Simulation summary

| Formula | Space group | Theory | Remark | Result |
|---|---|---|---|---|
| monoclinic Li6TaNbO8 | Pm | PBEsol | - | direction-averaged optical dielectric constant 3.230; polarization-averaged long-wavelength refractive index 1.797 |
| monoclinic SrCaAuO2Cl | P2/m | PBEsol | - | direction-averaged optical dielectric constant 4.031; polarization-averaged long-wavelength refractive index 2.008 |
| trigonal Li2TeF6 | P-31m | PBEsol | - | direction-averaged optical dielectric constant 2.737; polarization-averaged long-wavelength refractive index 1.655; signed birefringence (nε − nω) 0.004 |
| cubic MgZrRhIn | F-43m | PBEsol | doubtful | direction-averaged optical dielectric constant 23.15; polarization-averaged long-wavelength refractive index 4.811 |